{"compound": "face-centered cubic Ta", "method": "DFT (PBEsol)", "density of states N(E) averaged over approximately EF ± 0.2 eV [states/eV per atom]": 1.204, "average band velocity magnitude at EF [10⁵ m/s]": 5.740, "ΔE (vs. Pm-3n phase) [meV atom⁻¹]": 224.7}